First-principles data

Calculations on monoclinic IIrTe in No. 12 with r²SCAN+rVV10 yield a calculated electronic band gap of 0.8 eV.

With r²SCAN+rVV10, we obtain for orthorhombic CsCuHfS$_{3}$ in No. 63 a decomposition energy for release of solid S of 1.75 eV per S atom and a weight loss as sulfur in the first decomposition step of 4.5 %.

Calculations on triclinic Br$_{4}$PbSr in No. 2 with a fit to the RPA's screening (on r²SCAN's bands) yield a screening wavenumber of 1.18 Å⁻¹.

Calculations on orthorhombic AgFeMn$_{2}$Te$_{4}$ in No. 17 with r2SCAN meta-GGA yield a calculated direct band gap of 0.81 eV.